Computed values

1. calcium scandium aluminum antimonide (Ca3ScAlSb4) in Pnma: r2SCAN+rVV10 energy of formation -1.00 eV per atom
2. strontium iron oxide (SrFe4O7) in P63/m: r2SCAN+U energy of formation -1.96 eV per atom
3. strontium iron antimonide (SrFe6Sb) in C2/m: DFT-r2SCAN energy of formation -0.22 eV per atom
4. Be4Si2BPN8 in P1: DFT-r2SCAN energy of formation -1.26 eV per atom
5. rutile NbO2 in P42/mnm: DFT-r2SCAN energy of formation -2.74 eV per atom [lab value: formation enthalpy -797 kJ/mol, or -2.75 eV/atom (rutile type)]
6. Zr(CO3)2 in P31c: r2SCAN+rVV10 energy of formation -2.16 eV per atom
7. copper gallium oxide (CuGaO3) in P21/m: DFT-r2SCAN energy of formation -1.24 eV per atom
8. MnZr3N5 in C2/m: DFT-r2SCAN energy of formation -1.44 eV per atom
9. AlNa2IO6 in Fm-3m: r2SCAN+rVV10 energy of formation -1.62 eV per atom
10. cobalt beryllium silicide (Co6BeSi12) in Cm: DFT-r2SCAN energy of formation -0.30 eV per atom
11. indium protactinium oxide (InPaO4) in C2/c: DFT-r2SCAN energy of formation -2.98 eV per atom
12. BeCu2GeSe4 in Pmn21: r2SCAN+rVV10 energy of formation -0.43 eV per atom
13. o-P2O5: r2SCAN+rVV10 energy of formation -2.15 eV per atom [lab value: formation enthalpy -3096 kJ/mol for P4O10 (orthorhombic, 298 K)]
14. magnesium fluoride (MgF2) in Cmce: DFT-r2SCAN energy of formation -3.71 eV per atom [lab value: MgF2 (P42/mnm): formation enthalpy -263.5 kcal/mol (single crystal, 298 K)]
15. copper indium oxide (Cu5InO4) in P2/c: DFT-r2SCAN energy of formation -0.77 eV per atom
16. wurtz-stannite CdAg2SiS4: r2SCAN+rVV10 energy of formation -0.56 eV per atom
17. CrRh3O6 in Pc: r2SCAN+U energy of formation -1.30 eV per atom
18. ThFeRu2B2 in P-6m2: DFT-r2SCAN energy of formation 0.12 eV per atom
19. K5SiN3 in C2/m, no spin: DFT-r2SCAN energy of formation -0.16 eV per atom
20. copper nickel oxide (Cu3NiO5) in C2/c: r2SCAN+U energy of formation -0.84 eV per atom
21. tantalum copper carbide (Ta5CuC4) in P63/mmc: DFT-r2SCAN energy of formation -0.53 eV per atom
22. tantalum telluride (Ta3Te5) in P21/m: r2SCAN+rVV10 energy of formation -0.36 eV per atom
23. FeMnSe2I in P21/c: r2SCAN+rVV10 energy of formation -0.55 eV per atom
24. Ti-Co-Ir compound Ti4CoIr in Cmmm: DFT-r2SCAN energy of formation -0.53 eV per atom